First-principles data

| Compound | Symmetry | Case | Method | Volume per atom [Å³/atom] |
|---|---|---|---|---|
| Zr5Al2C3 | R-3m, #166 | - | LAK | 17 |
| Na2Cd3Te4 | P-43m | at 1 GPa | PET-OMat-S (machine-learned potential) | 34 |
| GaAl3O6 | R3 | - | GGA-PBE | 9 |
| YIn2N3 | Immm, #71 | - | GGA-PBEsol | 13 |